DFT results

[DFT-HSE06] SrPdAg₄ [P-6m2, hexagonal]: lowest Γ-point phonon frequency excluding acoustic modes (imaginary reported as negative) = 55.36 cm⁻¹
[DFT-r2SCAN] Heusler HfRh₂Al: lowest Γ-point phonon frequency excluding acoustic modes (imaginary reported as negative) = 156.7 cm⁻¹
[CAM-B3LYP] CaGaAlS₄ [P4/nbm, tetragonal]: lowest Γ-point phonon frequency excluding acoustic modes (imaginary reported as negative) = 74.11 cm⁻¹
[MACE-MPA-0 (machine-learned potential)] ZrTiPd [P4/nmm, tetragonal]: lowest Γ-point phonon frequency excluding acoustic modes (imaginary reported as negative) = 73.56 cm⁻¹